DFT (r2SCAN) gives CdZn2SSe2 [Imm2] (keeping the MgZn2SSe2 lattice) an average nearest-neighbour interatomic distance of 2.411 Å and a mean distance between the cadmium site and the 4 closest atoms of 2.555 Å.
r²SCAN+D3(BJ) predicts that BiSbTe5 [Cm] (uniaxial strain ∥ [010]: -3%, transverse dimensions constant) has an average nearest-neighbour interatomic distance of 2.917 Å, a minimum first-shell distance around Sb of 2.851 Å and a longest Sb–X distance (X = first-shell neighbor) of 3.438 Å.
DFT (r2SCAN) gives Pb4MgS3Se2 [I4mm] (keeping the Pb4CdS3Se2 lattice) an average nearest-neighbour interatomic distance of 2.768 Å and a mean distance between the magnesium site and the 6 closest atoms of 2.873 Å.
DFT (r2SCAN) predicts that antiperovskite Sr3SnO [Pm-3m] (+2.4% biaxial strain in the (001) plane, other dimensions held) has an average nearest-neighbour interatomic distance of 2.820 Å, a minimum first-shell distance around Sn of 3.683 Å and a longest Sn–X distance (X = first-shell neighbor) of 3.727 Å.
DFT (r2SCAN) gives LuHfSbO6 [P312] (on the lattice of LaHfSbO6) an average nearest-neighbour interatomic distance of 2.081 Å and a mean distance between the lutetium site and the 6 closest atoms of 2.396 Å.
DFT (r2SCAN) predicts that Ga6P2As3Sb [P3m1] (keeping the Al6P2As3Sb lattice) has an average nearest-neighbour interatomic distance of 2.436 Å and a mean distance between the gallium site and the 4 closest atoms of 2.467 Å.
DFT (r2SCAN) predicts that CaCdSe2 [R-3m] (on the lattice of CaMgSe2) has an average nearest-neighbour interatomic distance of 2.832 Å and a mean distance between the cadmium site and the 6 closest atoms of 2.812 Å.
DFT (r2SCAN) gives Ti10CdIn [C2/m] (uniaxial strain ∥ [100]: -3%, transverse dimensions constant) an average nearest-neighbour interatomic distance of 2.838 Å, a minimum first-shell distance around Cd of 2.897 Å and a longest Cd–X distance (X = first-shell neighbor) of 2.960 Å.
hybrid DFT (HSE06) predicts that Ga3AlAs2Sb2 [Pmm2] ((100) plane strained biaxially by +1.6%, remaining dimensions unchanged) has an average nearest-neighbour interatomic distance of 2.557 Å, a minimum first-shell distance around Al of 2.518 Å and a longest Al–X distance (X = first-shell neighbor) of 2.663 Å.
hybrid DFT (HSE06) gives AgBi3O6 [P2/m] (keeping the CuBi3O6 lattice) an average nearest-neighbour interatomic distance of 2.107 Å and a mean distance between the silver site and the 4 closest atoms of 1.966 Å.
hybrid DFT (HSE06) gives Li2BaGeSe2S2 [Fmm2] (keeping the Li2PbGeSe2S2 lattice) an average nearest-neighbour interatomic distance of 2.427 Å and a mean distance between the barium site and the 8 closest atoms of 3.212 Å.
hybrid DFT (HSE06) gives SnZn4S5 [Imm2] (keeping the SnZn4Se5 lattice) an average nearest-neighbour interatomic distance of 2.447 Å and an average S-site bond length (first coordination sphere) of 2.501 Å.
DFT (r2SCAN) predicts that ScGaAlN3 [P3m1] (uniaxial strain ∥ [1-100]: +1%, transverse dimensions constant) has an average nearest-neighbour interatomic distance of 2.113 Å, a minimum first-shell distance around Sc of 2.198 Å and a longest Sc–X distance (X = first-shell neighbor) of 2.207 Å.
DFT-PBEsol predicts that Cu2CoGeSe4 [I-42m] (on the lattice of Cu2CoSnSe4) has an average nearest-neighbour interatomic distance of 2.389 Å and a mean distance between the germanium site and the 4 closest atoms of 2.504 Å.
r²SCAN+D3(BJ) predicts that ZrSnPtS6 [P3m1] ([11-20], [1-100] shear strain component = +0.75%) has an average nearest-neighbour interatomic distance of 2.501 Å, a minimum first-shell distance around Zr of 2.549 Å and a longest Zr–X distance (X = first-shell neighbor) of 2.556 Å.
rVV10 gives Ti2Sn3S7Se3 [P3m1] (ε_[11-20] = +0.75%, uniaxial) (remark: doubtful: the cells may differ in a second way, such as a distortion that only some of them made, so their differences needn't come from the stated change) an average nearest-neighbour interatomic distance of 2.567 Å and a minimum first-shell distance around S of 2.450 Å.